{"compound": "intermetallic ScPtGa4", "space_group": "Cmcm", "system": "no spin", "method": "DFT (r2SCAN)", "modulus of elasticity in shear [GPa]": 39, "modulus of elasticity [GPa]": 103}
{"compound": "Tl2Cd3PoTe3", "space_group": "P21/m", "method": "r2SCAN+rVV10", "modulus of elasticity in shear [GPa]": 11, "modulus of elasticity [GPa]": 29}
{"compound": "beta-sodium aluminate", "method": "DFT-PBE", "modulus of elasticity in shear [GPa]": 44.5, "modulus of elasticity [GPa]": 112}
{"compound": "potassium cerium sulfide KCeS2", "space_group": "R-3m", "method": "DFT (r2SCAN)", "modulus of elasticity in shear [GPa]": 25, "modulus of elasticity [GPa]": 63}
{"compound": "N4OP2Si", "space_group": "Pbam", "method": "DFT (r2SCAN)", "modulus of elasticity in shear [GPa]": 154, "modulus of elasticity [GPa]": 373}
{"compound": "intermetallic BaPd4Ag", "space_group": "Cmmm", "method": "DFT (r2SCAN)", "modulus of elasticity in shear [GPa]": 39, "modulus of elasticity [GPa]": 103}
{"compound": "Yb3Mg3GaAl2", "space_group": "P-62m", "method": "DFT (r2SCAN)", "modulus of elasticity in shear [GPa]": 20, "modulus of elasticity [GPa]": 53}
{"compound": "lithium zirconium nitride (Li2ZrN2)", "space_group": "P-3m1", "method": "DFT (r2SCAN)", "modulus of elasticity in shear [GPa]": 122, "modulus of elasticity [GPa]": 285}